DFT results

Formula & System & Functional & Remark & Result \\
\hline
gaseous NbO(OH)2⁻ & singlet, anion of: dihydroxooxoniobium & ωB97X-D3(BJ) & - & shortest Nb-O distance (center to ligand) 1.726 Å; longest Nb-O distance (center to ligand) 1.968 Å; smallest O-Nb-O angle 117 degrees; largest O-Nb-O angle 126 degrees \\
single layer of NbOI$_2$-type NbOBr$_2$ & at -2% strain along the halogen-bridged axis with the other axis held, uniform polarization reversal at fixed lattice, at the transition state & r2SCAN+rVV10 & not checked against measurements & shortest Nb-O distance (Nb with 6 neighbors) 1.83 Å; longest Nb-O distance (Nb with 6 neighbors) 2.04 Å; shortest Nb-Br distance (Nb with 6 neighbors) 2.58 Å; longest Nb-Br distance (Nb with 6 neighbors) 2.67 Å \\
gaseous NbO(OMe) & name: methoxooxoniobium & ωB97X-D3(BJ) & - & shortest Nb-O distance (center to ligand) 1.694 Å; longest Nb-O distance (center to ligand) 1.894 Å; O-Nb-O angle 119 degrees \\
gaseous NbO(OH)⁺ & doublet, cation of: hydroxooxoniobium & ωB97X-D3(BJ) & - & shortest Nb-O distance (center to ligand) 1.651 Å; longest Nb-O distance (center to ligand) 1.832 Å; O-Nb-O angle 110 degrees \\
gaseous NbO(OMe)3 & - & PBE0-D3(BJ) & - & shortest Nb-O distance (centre to ligand) 1.699 Å; longest Nb-O distance (centre to ligand) 1.890 Å; intrinsic atomic orbital charge on the central Nb 1.72 e; Bader charge on the central Nb 2.72 e \\
single layer of NbOI$_2$-type NbOCl$_2$ & uniform polarization reversal at fixed lattice, at the transition state & r2SCAN+rVV10 & not checked against measurements & shortest Nb-O distance (Nb with 6 neighbors) 1.82 Å; longest Nb-O distance (Nb with 6 neighbors) 2.05 Å; shortest Nb-Cl distance (Nb with 6 neighbors) 2.44 Å; longest Nb-Cl distance (Nb with 6 neighbors) 2.52 Å \\
ζ-Nb$_2$O$_5$ & - & rev-vdW-DF2 & has imaginary modes & shortest Nb-O distance 1.810 Å; shortest O-O distance 2.645 Å \\
gaseous NbO(OMe)3⁺ & doublet, cation of: trimethoxooxoniobium & ωB97X-D3(BJ) & - & shortest Nb-O distance (center to ligand) 1.809 Å; longest Nb-O distance (center to ligand) 1.904 Å; smallest O-Nb-O angle 103 degrees; largest O-Nb-O angle 113 degrees \\
gaseous NbO(OMe)3⁻ & doublet, anion of: trimethoxooxoniobium & ωB97X-D3(BJ) & - & shortest Nb-O distance (center to ligand) 1.745 Å; longest Nb-O distance (center to ligand) 1.999 Å; smallest O-Nb-O angle 96 degrees; largest O-Nb-O angle 134 degrees \\
gaseous NbO(OMe)⁺ & doublet, cation of: methoxooxoniobium & ωB97X-D3(BJ) & - & shortest Nb-O distance (center to ligand) 1.657 Å; longest Nb-O distance (center to ligand) 1.806 Å; O-Nb-O angle 107 degrees \\
single-layer NbOI$_2$ with the NbOI$_2$ structure & uniform polarization reversal at fixed lattice, at the transition state & r2SCAN+rVV10 & not checked against measurements & shortest Nb-O distance (Nb with 6 neighbors) 1.84 Å; longest Nb-O distance (Nb with 6 neighbors) 2.05 Å; shortest Nb-I distance (Nb with 6 neighbors) 2.78 Å; longest Nb-I distance (Nb with 6 neighbors) 2.90 Å \\